Calculated properties

crystal & space group & method & electric field gradient V$_{zz}$ at N [×10²¹ V/m²] & N-site field-gradient asymmetry parameter & size of the N NMR quadrupolar coupling C$_Q$ [MHz] & highest ν$_{NQR}$(N) [MHz] \\
\hline
Ca$_2$Ru$_2$As$_2$N & C2/m, #12 & r²SCAN & -1.83 & 0.32 & 0.905 & 0.752 \\